First-principles data

According to r2SCAN+U, the (10-17) surface of ilmenite-type MnMgO3 has a surface energy γ of 1.38 J/m².

According to r2SCAN, the (111) surface of Cu2MnGeTe4 (space group I-42m) (remark: may be polar) has a surface energy γ of 0.41 J/m².

According to r2SCAN, the (11-23) surface of TiCr3Mg2S8 (space group R-3m) has a surface energy γ of 0.85 J/m².

According to r2SCAN+rVV10, the (100) surface of C4H4N2 (space group Pnnm) has a surface energy γ of 0.16 J/m².

At the r2SCAN level, the (22-43) surface of GaV8 (space group R-3) shows a surface energy γ of 2.35 J/m².

At the r2SCAN+rVV10 level, the (110) surface of K2Pb2Se3 (space group C2/c) shows a surface energy γ of 0.31 J/m².

At the r2SCAN level, the (110) surface of AlNaK2O3 (space group C2/m) shows a surface energy γ of 0.46 J/m².

At the r2SCAN level, the (110) surface of montebrasite (LiAlPO5H) shows a surface energy γ of 0.83 J/m².

At the r2SCAN+rVV10 level, the (001) surface of InSbSe (space group Pnma) shows a surface energy γ of 0.17 J/m².

According to r2SCAN, the (111) surface of Co3Mn5 (space group P4/mmm) has a surface energy γ of 2.34 J/m².

At the r2SCAN level, the (112) surface of Ga2Fe5Si (space group I4/mmm) shows a surface energy γ of 1.69 J/m².

At the r2SCAN level, the (110) surface of CuZn2GaS4 (space group I-42m) shows a surface energy γ of 0.56 J/m².

At the r2SCAN level, the (101) surface of V3N2 (space group Pmn21) shows a surface energy γ of 2.53 J/m².

According to r2SCAN, the (201) surface of KClO2 (space group Cmcm) (remark: may be polar) has a surface energy γ of 0.14 J/m².

According to r2SCAN+rVV10, the (110) surface of RaBrCl (space group Pnma) (remark: perhaps lowered by a distortion) has a surface energy γ of 0.31 J/m².

According to r2SCAN, the (100) surface of RbGa3 (space group I-4m2) has a surface energy γ of 0.56 J/m².

According to r2SCAN, the (11-1) surface of yttrium disulfide (space group C2/m) has a surface energy γ of 0.53 J/m².

At the r2SCAN level, the (102) surface of W3CaO9 (space group P2_1/m) shows a surface energy γ of 1.04 J/m².

According to r2SCAN, the (100) surface of GaMg (space group I4_1/a) has a surface energy γ of 0.64 J/m².

At the r2SCAN level, the (10-11) surface of nickeline (nickel arsenide) (space group P6_3/mmc) (no spin) shows a surface energy γ of 0.89 J/m².

According to r2SCAN, the (131) surface of V2TiC3 (space group C2/m) has a surface energy γ of 1.47 J/m².

At the r2SCAN+rVV10 level, the (101) surface of AgHg2GaTe4 (space group I-42m) (remark: perhaps lowered by a distortion) shows a surface energy γ of 0.34 J/m².

At the r2SCAN level, the (110) surface of MgScCrS4 (space group Imma) shows a surface energy γ of 0.62 J/m².

At the r2SCAN+U level, the (201) surface of ordered Ba0.5Sr0.5TiO3 (space group P4/mmm) shows a surface energy γ of 1.21 J/m².